Calculated properties

## amorphous In-Ga-Zn-O (In:Ga:Zn = 2:1:2), Ga atom (with a share of the trapped electrons; neighbours O at 1.86, 1.95 and 1.98 Å; nearest metal In at 2.62 Å; 1.84 Å from the defect) at an O vacancy holding one H (charge -1; as H on metal; the missing O was bonded to 3 In and 1 Ga; nearest metals Ga at 1.8 Å, In at 2.2 Å, In at 2.4 Å, In at 2.5 Å and Ga at 3.4 Å)
HSE06 ΔSCF on r2SCAN geometries results
remark: not checked against measurements; a learned potential made the glass; it may ionize in a larger cell; metals trap two of the electrons, and in HSE06 such forms are almost never as stable as charge +1; without the cell's charged background, about 0.2 eV higher per unit of positive charge
Ga 2p chemical shift in binding energy, referenced to the average of all Ga sites in the defect-free film: -0.33 eV